Calculated properties

Cu₄AlGa₃Te₈ in #5 was studied in PBEsol, where its hole effective mass (harmonic mean over directions) equals 0.141 m₀ and its alloy formation enthalpy from the I4̄2d parent compounds CuGaTe₂ and CuAlTe₂ equals 0.344 meV/atom. Al₂NP in #26 was studied in r²SCAN+D3(BJ)-ATM, where its enthalpy of formation equals -0.99 eV per atom.